Computed values

crystal & symmetry & case & functional & remark & result \\
\hline
LaCoGe$_{3}$ & I4mm & r2SCAN structure & r²SCAN + SOC + Boltzmann transport with a constant mean free path & the same calculation in r2SCAN missed its lab check & ordinary weak-field Hall coefficient at 295 K (negative if electron-like) (field along a) 0.521 ×10⁻¹⁰ m³/C; ordinary weak-field Hall coefficient at 295 K (negative if electron-like) (field along c) 1.87 ×10⁻¹⁰ m³/C; ordinary weak-field Hall coefficient at 295 K (negative if electron-like) (averaged over directions) 0.971 ×10⁻¹⁰ m³/C \\
γ2′-AuCd & - & r2SCAN structure, axes b < a < c & r²SCAN + SOC + Boltzmann transport with a constant relaxation time & the same calculation in r2SCAN missed its lab check on Hall coefficients for a constant mean free path; the mean Hall coefficient's sign depends on the scattering that is assumed & ordinary weak-field Hall coefficient at 295 K (negative if electron-like) (field along a) 0.033 ×10⁻¹⁰ m³/C; ordinary weak-field Hall coefficient at 295 K (negative if electron-like) (field along b) -0.401 ×10⁻¹⁰ m³/C; ordinary weak-field Hall coefficient at 295 K (negative if electron-like) (field along c) 0.003 ×10⁻¹⁰ m³/C; ordinary weak-field Hall coefficient at 295 K (negative if electron-like) (averaged over directions) -0.121 ×10⁻¹⁰ m³/C \\
Al$_{4}$Ca & I4/mmm & r2SCAN structure & HSE06 + Boltzmann transport with a constant relaxation time & the same calculation in r2SCAN missed its lab check on Hall coefficients for a constant mean free path; the mean Hall coefficient's sign depends on the scattering that is assumed; so anisotropic that a polycrystal's value can lie far from the mean & ordinary weak-field Hall coefficient at 295 K (negative if electron-like) (field along a) 3.09 ×10⁻¹⁰ m³/C; ordinary weak-field Hall coefficient at 295 K (negative if electron-like) (field along c) 0.747 ×10⁻¹⁰ m³/C; ordinary weak-field Hall coefficient at 295 K (negative if electron-like) (averaged over directions) 2.31 ×10⁻¹⁰ m³/C \\
NiPdGe & P4/nmm & r2SCAN structure & PBEsol + Boltzmann transport with a constant mean free path & the same calculation in r2SCAN missed its lab check; the mean Hall coefficient's sign depends on the scattering that is assumed & ordinary weak-field Hall coefficient at 295 K (negative if electron-like) (field along a) -7.46 ×10⁻¹⁰ m³/C; ordinary weak-field Hall coefficient at 295 K (negative if electron-like) (field along c) -2.90 ×10⁻¹⁰ m³/C; ordinary weak-field Hall coefficient at 295 K (negative if electron-like) (averaged over directions) -5.94 ×10⁻¹⁰ m³/C \\